Q: What does r2SCAN on HSE06 geometries give for the (Be_Ga + Ge_Ga) complex in beta-Ga2O3 (charge +1, spin 1/2, on the Ga site with 4 O at a mean 1.84 Å and the Ga site with 4 O at a mean 1.84 Å, about C1 symmetry, nucleus: Ga with 6 O at 1.94 to 2.09 Å, 4.17 Å from the atom with the most spin) (remark: the isotropic part lacks core polarization; in a test radical the isotropic part was over 25% off the all-electron value)?
A: The Fermi contact term for ⁶⁹Ga is -7.73 MHz and the dipolar hyperfine coupling T(⁶⁹Ga) (A∥ = A_iso + 2T) is 0.19 MHz.

Task: estimate the HSE06 result for the (Fe_Ga + S_N) complex in wurtzite GaN (charge +1, spin 5/2, about C3v symmetry, nucleus: Ga with 4 N at 1.93 to 1.96 Å, 2.92 Å from the atom with the most spin, mean of 3 alike) (remark: the isotropic part lacks core polarization).
Answer: Fermi contact term for ⁶⁹Ga 5.84 MHz and dipolar hyperfine coupling T(⁶⁹Ga) (A∥ = A_iso + 2T) 1.04 MHz

Task: estimate the DD-PBE0 on HSE06 geometries result for Ta_Ga in zinc-blende GaAs (F-43m, #216) (charge 0, spin 1, about Td symmetry, nucleus: Ga with 4 As at 2.45 to 2.46 Å, 4.04 Å from the atom with the most spin, mean of 12 alike) (remark: the isotropic part lacks core polarization).
Answer: Fermi contact term for ⁶⁹Ga 85.7 MHz and dipolar hyperfine coupling T(⁶⁹Ga) (A∥ = A_iso + 2T) 2.28 MHz